Simulation summary

Q: What does DFT-r2SCAN give for V₃W₄Mo (No. 123)?
A: The width of the hyperbolic frequency range is 0.00 eV and the mean interband ε″ (800–2500 nm) is 32.